Calculated properties

crystal & case & theory & remark & result \\
\hline
O interstitial near the o-Hf₀.₅Zr₀.₅O₂(100)/a-SiO₂ interface & 0.4 Å into the orthorhombic Hf0.5Zr0.5O2 from interface 1, bonded to 1 Hf + 2 O at charge +2, bonded to 1 Hf + 1 Si + 1 Zr at charge -2 & HSE06 & one site in one model; its depth differs with its charge; this method missed its lab check; includes rebonding & vertical charge transition level (+2 → +1, at the charge-+2 geometry) above the valence band edge of orthorhombic Hf₀.₅Zr₀.₅O₂ 5.51 eV; Franck-Condon relaxation energy in charge state +1 after the vertical transition from +2 4.17 eV; configuration coordinate displacement ΔQ for the +2/+1 transition 9.6 amu^½ Å \\
interstitial H near the interface of orthorhombic Hf0.5Zr0.5O2(100) on amorphous Al2O3 & 5.4 Å into the amorphous Al2O3 from interface 2, bonded to 1 O at charge +1, bonded to 2 Al at charge -1 & HSE06 & one site in one model; one charge is only metastable; this method missed its lab check; includes rebonding & vertical charge transition level (0 → +1, at the charge-0 geometry) above the valence band edge of orthorhombic Hf₀.₅Zr₀.₅O₂ 0.13 eV; Franck-Condon relaxation energy in charge state +1 after the vertical transition from 0 5.49 eV; configuration coordinate displacement ΔQ for the +1/0 transition 7.1 amu^½ Å \\